Calculated properties

An O atom (bonded to 1 In and 2 Ga at 1.80 to 2.13 Å) in low-density amorphous InGaZnO4 (5.24 g/cm³) (quenched sample no. 1, free of defects) was studied in HSE06 on r2SCAN geometries (remark: such values missed their lab check; a learned potential made the glass), where its NQCC C_Q for ¹⁷O equals 4.84 MHz.